Calculated properties

r²SCAN gives interstitial F at the As core of the 60° perfect dislocation in GaAs in F4̄3m (Burgers vector 1/2⟨110⟩, line along ⟨110⟩, glide plane (111), core structure: glide set, with a 5/7 ring and a single period, one defect per 16.0 Å of line) (remark: this method missed its lab check in Si; includes the potential of a charged line, which depends on the cell) an Eb to the dislocation (Eb > 0 attractive), EF − E_VBM = 0.16 eV of 1.38 eV and an Eb to the dislocation (Eb > 0 attractive), EF − E_VBM = 0.72 eV of 0.51 eV.
r²SCAN predicts that nickel interstitial at the 90° Shockley partial in Si in Fd3̄m (Burgers vector 1/6⟨112⟩, line along ⟨110⟩, glide plane (111), core structure: glide set, with the single-period reconstruction, one defect per 15.4 Å of line) (remark: this method missed its lab check; the clean core has a lower form, which was corrected for) has an Eb to the dislocation (Eb > 0 attractive), EF − E_VBM = 0.08 eV of 0.66 eV and an Eb to the dislocation (Eb > 0 attractive), EF − E_VBM = 0.59 eV of 0.66 eV.
HSE06 on r2SCAN geometries gives interstitial N at the Si core of the Lomer edge dislocation in SiC in F-43m (Burgers vector 1/2⟨110⟩, line along ⟨110⟩, glide plane (001), core structure: 5/7 ring, one defect per 12.3 Å of line) (remark: the same calculation in r2SCAN missed its lab check in Si; may be much too strong, as the cell's other dislocations add to the shear; the crystal between the cell's cores is strongly sheared) an Eb to the dislocation (Eb > 0 attractive), EF at midgap, q_core = 0, q_bulk = +1 of 3.96 eV, a dislocation binding energy of the defect with charge +3, positive if attractive of 4.36 eV and a dislocation binding energy of the defect with charge 0, positive if attractive of 3.97 eV.